r²SCAN predicts that La2Ir2In (space group Cmmm) has a net magnetic moment of 0.00 μB per atom.